Computed values

When SnGe2Se2Te (P3m1) is calculated with PBEsol, the calculated width of the largest electronic gap close to E<sub>F</sub> is 0.235 eV and the calculated gap between the highest occupied and lowest unoccupied levels is 0.235 eV.
We ran r2SCAN+rVV10 on a phosphorus atom occupying an oxygen lattice site (5-fold site) in barium aluminate (P6<sub>3</sub>22, hexagonal) (1-in-24 replacement) and found that its substitutional energy is 7.3 eV.
We ran LDA on a neutral V vacancy (site 4 of 5) in V11Mo (Immm) (24-atom cell) and found that its density of states N(E) averaged over approximately E<sub>F</sub> ± 0.4 eV is 1.497 states/eV per atom.
We ran HSE06 on a calcium atom occupying a magnesium lattice site (next to 2 Ag, 8 Mg and 2 Y) in Mg<sub>4</sub>YAg (Pmma, orthorhombic) (1-in-16 replacement) and found that its density of states N(E) averaged over approximately E<sub>F</sub> ± 0.4 eV is 0.437 states/eV per atom.
We ran r2SCAN on an iridium atom occupying a cobalt lattice site in TiCoNiZn (F-43m, cubic) (1-in-8 replacement) (remark: doubtful) and found that its substitutional energy is -2.6 eV.
We ran OFR2 on the (0001) surface plane of Mg<sub>3</sub>YSc<sub>3</sub> (P6<sub>3</sub>/m, hexagonal) (film 13.1 angstroms in thickness) (remark: doubtful: it includes the strain energy of another functional's geometry) and found that its surface energy per unit area is 1.1 J/m^2.
We ran r2SCAN on SrRuOsO<sub>6</sub> (P312, trigonal) (remark: doubtful: it includes the strain energy of another functional's geometry) and found that its formation energy from the elements is -1.6 eV/atom.
We ran HSE06 on the (100) surface plane of Ag<sub>7</sub>Cu<sub>2</sub> (C2/m, monoclinic) (film 13.0 angstroms in thickness) (remark: doubtful: it includes the strain energy of another functional's geometry) and found that its surface energy per unit area is 1.1 J/m^2.
When a neutral missing sulfur atom (site 3 of 4) in Hf<sub>2</sub>ZrTaS<sub>8</sub> (P2/m, monoclinic) (24-atom simulation cell) is calculated with GAM, the density of states N(E) averaged over approximately E<sub>F</sub> ± 0.4 eV is 0.467 states/eV per atom.
We ran PET-OMAD-S (machine-learned potential) on a neutral missing mercury atom (site 2 of 3) in Cd<sub>2</sub>Hg<sub>3</sub>ZnS<sub>6</sub> (P3m1, trigonal) (supercell size: 48 atoms, reference: pure elements) and found that its formation energy E<sub>f</sub> is 2.3 eV.
We ran PBEsol on a neutral missing cobalt atom in CaCo<sub>2</sub>As<sub>2</sub> (I4/mmm, tetragonal) (supercell size: 25 atoms, reference: pure elements) and found that its formation energy E<sub>f</sub> is 0.3 eV.
We ran HSE06 on a neutral arsenic antisite on the antimony site in In<sub>4</sub>PAs<sub>2</sub>Sb (P-42m, tetragonal) (32-atom simulation cell) and found that its calculated width of the largest electronic gap close to E<sub>F</sub> is 0.287 eV and its calculated gap between the highest occupied and lowest unoccupied levels is 0.287 eV.
We ran HSE06 on the (001) surface plane of LaFeAl<sub>4</sub> (Pmma, orthorhombic) (film 6.9 angstroms in thickness) and found that its WF is 3.1 eV.
We ran PBEsol on the (110) surface plane of HoOH (F-43m, cubic) (film 3.7 angstroms in thickness) and found that its height difference between the highest and lowest nuclei in the film is 2.207 angstrom and its minimum nearest-neighbour distance is 2.102 angstrom.
We ran HSE06 on the (11-20) surface plane of TlNiGaF<sub>6</sub> (P312, trigonal) (film 7.8 angstroms in thickness) and found that its mean nearest-neighbour distance is 1.942 angstrom, its height difference between the highest and lowest nuclei in the film is 7.630 angstrom and its minimum nearest-neighbour distance is 1.774 angstrom.
We ran r2SCAN on beta-Mn-type Mo<sub>3</sub>Al<sub>2</sub>C and found that its formation energy from the elements is -0.2 eV/atom.